With r²SCAN, we obtain for a Br-for-O substitution (Br_O) (4-fold site) in alpha-Zn₃V₂O₈ (site fraction 1/16) a total magnetization of the cell of 1 Bohr magnetons and a maximum site-projected spin moment of 0.758 Bohr magnetons.
With r²SCAN+D3(BJ), we obtain for Br substituting for Se (site 5 of 5) in Zr2Sn3S5Se5 [P3m1] (1 in 15) (remark: doubtful: the moment doesn't fit the electron count, so bands are partly filled on this k-mesh) a total magnetization of the cell of 0.510 Bohr magnetons and a maximum site-projected spin moment of 0.093 Bohr magnetons.
Calculations on the neutral Fe vacancy (VFe) in rhombohedral CaLaFe₂O₆ [R32] (supercell of 40 atoms) with GGA-PBEsol yield a total magnetization of the cell of 23.7 Bohr magnetons and a maximum site-projected spin moment of 2.790 Bohr magnetons.
Calculations on the neutral S vacancy (VS) (site 5 of 5) in trigonal Hf₂Sn₂S₅Se₃ [P3m1] (supercell of 48 atoms) with GGA-PBEsol (remark: doubtful: the moment doesn't fit the electron count, so bands are partly filled on this k-mesh) yield a total magnetization of the cell of 1.317 Bohr magnetons and a maximum site-projected spin moment of 0.412 Bohr magnetons.